With r2SCAN+rVV10, we obtain for PbSiF6 (P-1) a ΔEf of -3.2 eV per atom.
Calculations on double perovskite Bi2NiMnO6 (No. 14) with r2SCAN+U yield a calculated band gap Eg of 1.1 eV.
Calculations on CuHg2GaTe4 (No. 121) with r2SCAN+rVV10 yield a bulk modulus of 49 GPa.
Calculations on Li5Cu3Ti4O12 (C2/m) with r2SCAN+U yield a bulk modulus of 115 GPa.
With r2SCAN+rVV10, we obtain for 2H-LiNbSe2 (No. 194) a magnetization M of 0.0 Bohr magnetons per atom.
With r2SCAN, we obtain for the (21-30) surface of Hf3Cu4Si2 (P-62m) an E_surf of 2.2 J m⁻².
With r2SCAN, we obtain for Ti2Ag5C (No. 164) (spin-orbit: if heavy) a phonon-limited resistivity along the most conductive direction at 300 K of 12.49 micro-ohm cm, a ratio of the largest to the smallest principal resistivity of 3.90, a Ziman resistivity ρe-ph at T = 77 K (r²SCAN plus SOC correction, if any) of 2.39 micro-ohm cm, a r2SCAN phonon-limited temperature coefficient of resistivity α at 300 K with any correction for spin-orbit coupling of 0.395 % per K, a Drude momentum relaxation time of electrons at 300 K in r2SCAN, with any spin-orbit coupling correction included of 16.8 fs and an ωp (r2SCAN + SOC correction, if any) of 4.19 eV.
Calculations on HfZr2Ta2O11 (No. 62) with r2SCAN yield a V/N of 10 Å³/atom.
With r2SCAN+rVV10, we obtain for a (101) slab of tetragonal WSi2 (No. 139) an E_vac − EF of 5.2 eV. In experiments on WSi2 (I4/mmm), the work function is 4.7 eV (approximate mid-value of reported values).
Calculations on monoclinic double perovskite Pb2CoTeO6 (No. 14) with r2SCAN+U yield a magnetization M of 0.0 Bohr magnetons per atom.
Calculations on Cu2CdSiSeS3 (No. 8) with HSE06 yield a calculated band gap Eg of 2.1 eV.
Calculations on Fe3Sb (No. 223) with r2SCAN yield a largest atom-resolved magnetic moment of 2.74 Bohr magnetons, a volume magnetization μ0M of 1.64 T, a Fermi-level spin polarization magnitude of 56 % and an energy of the lowest non-ferromagnetic order relative to the ferromagnetic state of 100 meV per magnetic atom.